First-principles data

Crystal	Symmetry	System	Functional	Remark	Result
Li2CoCl4	Cmmm	+0.5% uniaxial strain along [010]	SevenNet-l3i5 (machine-learned potential)	-	energy relative to the unstrained cell 0.038 meV/atom; uniaxial stress, positive in tension 0.127 GPa
chalcopyrite silver aluminum diselenide	-	+3% (110) biaxial strain, out-of-plane dimension fixed	DFT (PBE)	-	energy relative to the unstrained cell 15.61 meV/atom; mean in-plane stress, positive in tension 3.110 GPa
ScGa2AlO6	R3	-2.25% biaxial strain in the (0001) plane	DFT-LDA	-	energy relative to the unstrained cell 15.14 meV/atom; mean in-plane stress, positive in tension -11.46 GPa
cubic SrTiO3	Pm-3m	+1.5% uniaxial strain along [111]	DFT (PBEsol)	-	energy relative to the unstrained cell 2.156 meV/atom; uniaxial stress, positive in tension 4.107 GPa
As5 In6 P1	Cm, #8	-1.5% (100) biaxial strain	DFT (r2SCAN)	-	energy relative to the unstrained cell 3.323 meV/atom; mean in-plane stress, positive in tension -1.283 GPa
beta-disodium disulfide	-	+3% (112̄0) biaxial strain, out-of-plane dimension fixed	PET-MAD-S 1.6 (machine-learned potential)	-	energy relative to the unstrained cell 7.867 meV/atom; mean in-plane stress, positive in tension 1.753 GPa
Sn3Ge4Si5	P3m1	-1.5% biaxial strain in the (0001) plane, other dimensions held	GFN1-xTB (tight binding)	-	energy relative to the unstrained cell 5.331 meV/atom; mean in-plane stress, positive in tension -2.312 GPa
gallium aluminum oxide (GaAlO₃)	Cm, #8	-1.5% (100) biaxial strain	DFT (PBEsol)	-	energy relative to the unstrained cell 4.033 meV/atom; mean in-plane stress, positive in tension -4.208 GPa
indium aluminum nitride (InAlN₂)	Pmc2₁, #26	+2.4% (001) biaxial strain	DFT (r2SCAN)	-	energy relative to the unstrained cell 15.11 meV/atom; mean in-plane stress, positive in tension 7.771 GPa
W₃Mo₂ intermetallic	Fmmm, #69	-1.2% (100) biaxial strain	PET-OMAD-S (machine-learned potential)	-	energy relative to the unstrained cell 6.236 meV/atom; mean in-plane stress, positive in tension -5.471 GPa
gallium indium nitride (GaInN₂)	R3̄m, #166	-3.6% (0001) biaxial strain	PET-MAD-S 1.6 (machine-learned potential)	-	energy relative to the unstrained cell 48.34 meV/atom; mean in-plane stress, positive in tension -20.88 GPa
As1 B2 Sb1	P4̄m2, #115	+1% (001) biaxial strain	DFT-LDA	-	energy relative to the unstrained cell 2.413 meV/atom; mean in-plane stress, positive in tension 2.506 GPa
Lu1 O7 Sc1 Si2	C2, #5	uniaxially strained by -1.5% along [100]	DFT (PBE)	-	energy relative to the unstrained cell 2.012 meV/atom; uniaxial stress, positive in tension -3.339 GPa
L10 NiFe	P4/mmm	+5.4% shear strain between [110] and [001]	CHGNet 0.3.0 (machine-learned potential)	-	energy relative to the unstrained cell 6.084 meV/atom; shear stress 3.388 GPa
15R-carborundum	R3m, #160	+1.5% [0001]/[112̄0] shear strain	PET-MAD-S 1.6 (machine-learned potential)	-	energy relative to the unstrained cell 1.019 meV/atom; shear stress 2.163 GPa
CoNi2Si6	Immm	+1.5% biaxial strain in the (001) plane, other dimensions held	RPBE	doubtful: it includes the strain energy of another functional's geometry	energy relative to the unstrained cell -12.92 meV/atom
cadmium zinc sulfide (CdZn₄S₅)	R3m, #160	+2.4% (0001) biaxial strain, out-of-plane dimension fixed	Stillinger-Weber (force field)	-	energy relative to the unstrained cell 13.93 meV/atom; mean in-plane stress, positive in tension 4.446 GPa
Cu3CoNi2P3	Amm2	-0.5% biaxial strain in the (010) plane	PET-MAD-S 1.6 (machine-learned potential)	-	energy relative to the unstrained cell 0.376 meV/atom; mean in-plane stress, positive in tension -1.073 GPa
orthorhombic iron disulphide	-	+2% (001) biaxial strain	PET-OMAD-S (machine-learned potential)	-	energy relative to the unstrained cell 11.62 meV/atom; mean in-plane stress, positive in tension 6.920 GPa
beryllium cadmium zinc telluride (BeCd₄Zn₃Te₈)	Pm, #6	+2% (100) biaxial strain, out-of-plane dimension fixed	PET-MAD-S 1.6 (machine-learned potential)	-	energy relative to the unstrained cell 7.192 meV/atom; mean in-plane stress, positive in tension 1.794 GPa
iron cobalt boride (FeCoB)	Fmmm, #69	+0.8% (100) biaxial strain	MACE-MPA-0 (machine-learned potential)	-	energy relative to the unstrained cell 1.614 meV/atom; mean in-plane stress, positive in tension 3.586 GPa
indium gallium aluminum nitride (InGa₆AlN₈)	Cm, #8	uniaxial ε_[100] = +3%, ε⊥ = 0	GFN1-xTB (tight binding)	-	energy relative to the unstrained cell 6.512 meV/atom; uniaxial stress, positive in tension 5.065 GPa
As1 In2 P1	P4̄m2, #115	+1.2% [110]/[001] shear strain	RPBE	-	energy relative to the unstrained cell 0.433 meV/atom; shear stress 0.404 GPa
calcium gold arsenide (CaAuAs)	P6₃/mmc, #194	+2% (101̄0) biaxial strain, out-of-plane dimension fixed	vdW-DF-cx	-	energy relative to the unstrained cell 7.851 meV/atom; mean in-plane stress, positive in tension 2.645 GPa